First-principles data

crystal  symmetry  case  method  remark  net magnetization [Bohr magnetons per atom]
YIr2O6  P-31m  (11-20) surface, 5.2 Å film  DFT (LDA)  not the ground state  0.00
VAu3  P63/mmc  (0001) surface, 6.9 Å film  DFT-PBEsol  not the ground state  0.76